Simulation summary

[MACE-MPA-0 (machine-learned potential)] Ca3 Cd1 O4 [Pmmm]: bulk modulus K = 107 GPa